crystal  space group  method  E(VB) − E(VB−1) [eV]
Ag₃TeSe₃Br  R3m  r2SCAN+rVV10  0.47